Computed values

vdW-DF-C09 predicts that ordered Mg0.5Cd0.5Te in #156 has a volume of 34 Å^3/atom.

LDA gives AgGaS2 in #187 an average DOS within approximately ±0.2 eV of the Fermi level of 0.378 states/eV per atom.